crystal, symmetry, functional, ρ [g/cm^3]
Ba3CeRu2O9, P63/mmc, DFT-r2SCAN, 6.74